DFT results

methylated a-SiO$_{2}$ (SiOCH model) with 2.8 Si-CH$_{3}$ and 1.4 OH per nm², reaction O-[C3H9Si]* + RuCpEt(CO)2 → O-Ru(C5H5)(CO)2* + [C3H9Si]Et (RuCpEt(CO)2 = dicarbonyl(cyclopentadienyl)(ethyl)ruthenium) at a full inhibitor layer of (dimethylamino)trimethylsilane (bound by SiMe3(NMe2) + H* → SiC3H9* + C2H7N; 0.7 per nm²), 1.45 nm² supercell, gas pressure 10 Pa / transition-state theory on HSE06-D3(BJ)//r²SCAN+rVV10 (remark: not checked against measurements; a higher saddle may lie on the way; a spectator ligand has slipped on or left its metal; one patch of a glass that a learned potential made; the slab may have a lower form; with estimated vibrations) / common logarithm of the forward reaction rate coefficient (per second, from the adsorbed state) at 250 °C: -23.5
bare ruthenium(0001), reaction [C4H9S]* + Ru(dmpd)2 → dmpd* + [C4H9S]Ru(dmpd) (Ru(dmpd)2 = bis(2,4-dimethylpentadienyl)ruthenium) at a full inhibitor layer of butanethiol (bound by BuSH → C4H9S* + ½ H2; 5.7 per nm²), less one molecule per cell,, 1.57 nm² supercell, gas pressure 10 Pa / transition-state theory on optB88-vdW//r²SCAN+rVV10 (remark: not checked against measurements; from a constrained structure, not a true saddle; with estimated vibrations) / common logarithm of the forward reaction rate coefficient (per second, from the adsorbed state) at 250 °C: -46.0
wz-CoO(0001) with 5.7 bridging OH nm⁻², as a model of the native oxide on cobalt, reaction HfCl4 → HfCl3* + Cl* at a full inhibitor layer of acetic acid (bound by AcOH + OH* → C2H3O2* + H2O; 5.7 per nm²), 1.40 nm² supercell, gas pressure 10 Pa / transition-state theory on rev-vdW-DF2//r²SCAN+rVV10 (remark: not checked against measurements; an unconfirmed saddle; this method nearly closes the oxide's gap; with estimated vibrations) / common logarithm of the forward reaction rate coefficient (per second, from the adsorbed state) at 250 °C: -1.4
a-HfO$_{2}$ with a surface OH coverage of 6.7 per nm², reaction [C4H9S]* + Hf(OtBu)4 → OtBu* + [C4H9S]Hf(OtBu)3 (Hf(OtBu)4 = tetrakis(tert-butoxo)hafnium) at a full inhibitor layer of butanethiol (bound by BuSH + OH* → C4H9S* + H2O; 3.3 per nm²), 1.19 nm² supercell, gas pressure 10 Pa / transition-state theory on HSE06-D3(BJ)//r²SCAN+rVV10 (remark: not checked against measurements; crowded by its periodic images; from a constrained structure, not a true saddle; one patch of a glass that a learned potential made; with estimated vibrations) / common logarithm of the forward reaction rate coefficient (per second, from the adsorbed state) at 250 °C: -10.5
amorphous TiO2 with 4.1 OH per nm², reaction MoCl5 → MoCl4* + Cl* at a full inhibitor layer of acetylacetone (enol) (bound by Hacac + OH* → C5H7O2* + H2O; 2.0 per nm²), less one molecule per cell,, 1.46 nm² cell, gas at 10 Pa / transition-state theory on rev-vdW-DF2//r²SCAN+rVV10 (remark: not checked against measurements; from a constrained structure, not a true saddle; one patch of a glass that a learned potential made; the true top may be higher; with estimated vibrations) / common logarithm of the forward reaction rate coefficient (per second, from the adsorbed state) at 400 °C: 7.4
bare copper(111), reaction Ru(tmm)(CO)3 → Ru(tmm)(CO)2* + CO* (Ru(tmm)(CO)3 = tricarbonyl(trimethylenemethane)ruthenium) at a full inhibitor layer of hexanethiol (bound by HexSH → C6H13S* + ½ H2; 6.1 per nm²), less one molecule per cell,, 1.48 nm² supercell, gas pressure 10 Pa / transition-state theory on optB88-vdW//r²SCAN+rVV10 (remark: not checked against measurements; an unconfirmed saddle; the inhibitors move aside, over an unknown barrier; with estimated vibrations) / common logarithm of the forward reaction rate coefficient (per second, from the adsorbed state) at 250 °C: -16.6
Cu$_{2}$O(100) surface bearing 5.6 bridging OH groups per nm², representing the native oxide of copper, reaction O-H* + MoCl5 → O-MoCl4* + HCl at a full inhibitor layer of ethanol (bound by EtOH + OH* → C2H5O* + H2O; 5.6 per nm²), less one molecule per cell,, 1.43 nm² supercell, gas pressure 10 Pa / transition-state theory on optB88-vdW//r²SCAN+rVV10 (remark: not checked against measurements; an unconfirmed saddle; with estimated vibrations) / common logarithm of the forward reaction rate coefficient (per second, from the adsorbed state) at 400 °C: 7.3
a-Si$_{3}$N$_{4}$ surface bearing 4.3 NH$_{2}$ groups and 4.3 NH groups per nm², reaction [C11H19O2]* + HfCp(NMe2)3 → NMe2* + [C11H19O2]Hf(C5H5)(NMe2)2 (HfCp(NMe2)3 = (cyclopentadienyl)tris(dimethylamido)hafnium) at a full inhibitor layer of 2,2,6,6-tetramethyl-3,5-heptanedione (enol) (bound by Hthd + NH2* → C11H19O2* + NH3; 1.7 per nm²), less one molecule per cell,, 1.16 nm² supercell, gas pressure 10 Pa / transition-state theory on optB88-vdW//r²SCAN+rVV10 (remark: not checked against measurements; from a constrained structure, not a true saddle; its edge-sharing tetrahedra may be unusually reactive; one patch of a glass that a learned potential made; the reference layer relaxed to a lower form; the slab has a lower form; with estimated vibrations) / common logarithm of the forward reaction rate coefficient (per second, from the adsorbed state) at 250 °C: -40.4
bare Mo(110), reaction [C2H5O]* + Mo(cht)(CO)3 → [C2H5O]Mo(cht)(CO)2* + CO (Mo(cht)(CO)3 = tricarbonyl(cycloheptatriene)molybdenum) at a full inhibitor layer of ethanol (bound by EtOH → C2H5O* + ½ H2; 5.9 per nm²), 1.54 nm² cell, gas at 10 Pa / transition-state theory on optB88-vdW//r²SCAN+rVV10 (remark: not checked against measurements; from a constrained structure, not a true saddle; the constraint may raise the top; with estimated vibrations) / common logarithm of the forward reaction rate coefficient (per second, from the adsorbed state) at 250 °C: -15.6
a-Ta$_{2}$O$_{5}$ with a surface OH coverage of 4.7 per nm², reaction [C4H9S]* + Ru(EtCp)2 → EtCp* + [C4H9S]Ru(EtCp) (Ru(EtCp)2 = bis(ethylcyclopentadienyl)ruthenium) at a full inhibitor layer of butanethiol (bound by BuSH + OH* → C4H9S* + H2O; 3.1 per nm²), less one molecule per cell,, 1.27 nm² supercell, gas pressure 10 Pa / transition-state theory on optB88-vdW//r²SCAN+rVV10 (remark: not checked against measurements; from a constrained structure, not a true saddle; one patch of a glass that a learned potential made; the products lie above the transition state; the slab has a lower form; with estimated vibrations) / common logarithm of the forward reaction rate coefficient (per second, from the adsorbed state) at 250 °C: -10.0
a-Al$_{2}$O$_{3}$ with a surface OH coverage of 7.2 per nm², reaction TiCl4 → TiCl3* + Cl*, 1.11 nm² supercell, gas pressure 10 Pa / transition-state theory on rev-vdW-DF2//r²SCAN+rVV10 (remark: this method missed its lab check on sticking probabilities; an unconfirmed saddle; one patch of a glass that a learned potential made; other bonds change too; the saddle may be that of another motion; the slab has a lower form; with estimated vibrations) / common logarithm of the forward reaction rate coefficient (per second, from the adsorbed state) at 250 °C: 8.8
hydroxylated m-ZrO$_{2}$($\bar{1}$11) with 4.5 × 10¹⁴ bridging OH/cm², reaction RuCpEt(CO)2 → Ru(C5H5)Et(CO)* + CO (RuCpEt(CO)2 = dicarbonyl(cyclopentadienyl)(ethyl)ruthenium), 1.33 nm² supercell, gas pressure 10 Pa / transition-state theory on HSE06-D3(BJ)//r²SCAN+rVV10 (remark: r2SCAN+rVV10 missed its lab check on sticking probabilities; with estimated vibrations) / common logarithm of the forward reaction rate coefficient (per second, from the adsorbed state) at 250 °C: -5.1
bare tungsten(110), reaction HfCp(NMe2)3 → Hf(C5H5)(NMe2)2* + NMe2* (HfCp(NMe2)3 = (cyclopentadienyl)tris(dimethylamido)hafnium) at a full inhibitor layer of butylamine (bound by BuNH2 → C4H10N* + ½ H2; 6.1 per nm²), less one molecule per cell,, 1.48 nm² supercell, gas pressure 10 Pa / transition-state theory on optB88-vdW//r²SCAN+rVV10 (remark: not checked against measurements; from a constrained structure, not a true saddle; with estimated vibrations) / common logarithm of the forward reaction rate coefficient (per second, from the adsorbed state) at 250 °C: -63.7
amorphous MoO3 with 4.1 OH per nm² (a model of molybdenum's native oxide), reaction HfCp(NMe2)3 → Hf(C5H5)(NMe2)2* + NMe2* (HfCp(NMe2)3 = (cyclopentadienyl)tris(dimethylamido)hafnium), 1.46 nm² cell, gas at 10 Pa / transition-state theory on rev-vdW-DF2//r²SCAN+rVV10 (remark: this method missed its lab check on sticking probabilities; a lower path may exist; an electron probably moves on adsorption; one patch of a glass that a learned potential made; the path was followed in a higher electronic state; with estimated vibrations) / common logarithm of the forward reaction rate coefficient (per second, from the adsorbed state) at 250 °C: 7.2
TiN (100), bare, reaction Mo(NMe2)4 → Mo(NMe2)3* + NMe2* (Mo(NMe2)4 = tetrakis(dimethylamido)molybdenum), 1.16 nm² supercell, gas pressure 10 Pa / transition-state theory on optB88-vdW//r²SCAN+rVV10 (remark: r2SCAN+rVV10 missed its lab check on sticking probabilities; a higher saddle may lie on the way; a structure isn't fully relaxed; crowded by its periodic images; the path was followed in a higher electronic state; with estimated vibrations) / common logarithm of the forward reaction rate coefficient (per second, from the adsorbed state) at 250 °C: 5.5
pristine C54-TiSi$_{2}$(001), reaction [C4H9S]* + Hf(NMe2)4 → NMe2* + [C4H9S]Hf(NMe2)3 (Hf(NMe2)4 = tetrakis(dimethylamido)hafnium) at a full inhibitor layer of butanethiol (bound by BuSH → C4H9S* + H*; 5.1 per nm²), 1.57 nm² supercell, gas pressure 10 Pa / transition-state theory on optB88-vdW//r²SCAN+rVV10 (remark: not checked against measurements; from a constrained structure, not a true saddle; the slab has a lower form; with estimated vibrations) / common logarithm of the forward reaction rate coefficient (per second, from the adsorbed state) at 250 °C: -35.5